DFT results

Q: What does r2SCAN give for Sc5SiSe4 in I4/m?
A: The mean interband ε2 from 800 to 2500 nm is 6.5.

Task: estimate the r2SCAN result for Co$_2$GaMo in P4/mmm, tetragonal.
Answer: mean interband ε2 from 800 to 2500 nm 39

Task: estimate the r2SCAN result for Ge$_3$LaNi in Cmmm, orthorhombic.
Answer: mean interband ε2 from 800 to 2500 nm 30

Q: What does r2SCAN give for TiNi4Ga in C2/m?
A: The mean interband ε2 from 800 to 2500 nm is 42.

Q: What does r2SCAN give for Al$_3$Hf$_2$Ni in P6$_3$/mmc, hexagonal?
A: The mean interband ε2 from 800 to 2500 nm is 33.

Q: What does r2SCAN give for Ge$_2$Hf$_5$Si$_2$ in Cmce, orthorhombic?
A: The mean interband ε2 from 800 to 2500 nm is 30.

Task: estimate the r2SCAN result for IrSiZr in P$\bar{6}$2m, hexagonal.
Answer: mean interband ε2 from 800 to 2500 nm 25

Task: estimate the r2SCAN result for AmCuSe$_2$ in P3m1, trigonal.
Answer: mean interband ε2 from 800 to 2500 nm 6.1

Task: estimate the r2SCAN result for Rh$_3$TaTi$_4$ in P4/mmm, tetragonal.
Answer: mean interband ε2 from 800 to 2500 nm 45

Q: What does r2SCAN give for AgAs$_2$Tb in Pnma, orthorhombic?
A: The mean interband ε2 from 800 to 2500 nm is 16.

Task: estimate the r2SCAN result for La3Cu2Sn4 in C2/m.
Answer: mean interband ε2 from 800 to 2500 nm 24

Q: What does r2SCAN give for Sc6C2O2N in C2/m?
A: The mean interband ε2 from 800 to 2500 nm is 8.5.

Q: What does r2SCAN give for YSc2In in Immm?
A: The mean interband ε2 from 800 to 2500 nm is 31.

Task: estimate the r²SCAN+rVV10 result for BiLa$_4$S$_2$Te in Imma, orthorhombic.
Answer: mean interband ε2 from 800 to 2500 nm 12

Q: What does r²SCAN+rVV10 give for GeSSb in C2/m, monoclinic?
A: The mean interband ε2 from 800 to 2500 nm is 4.8.

Task: estimate the r2SCAN result for Ba$_2$RhZn$_4$ in I4/mmm, tetragonal.
Answer: mean interband ε2 from 800 to 2500 nm 16